Computed values

[HSE06 on r2SCAN geometries] amorphous InGaZnO4 of low density (5.24 g/cm³), Zn atom (bonded to 4 O; to 5 O without the defect; 2.43 Å from the defect) at an O vacancy (charge 0; the missing O was bonded to 1 In, 1 Ga and 2 Zn; nearest metals Ga at 1.5 Å, In at 1.9 Å, Zn at 2.4 Å, Zn at 2.5 Å and Zn at 3.6 Å) (remark: such values missed their lab check; a learned potential made the glass): C_Q (e²qQ/h) of ⁶⁷Zn = -21.2 MHz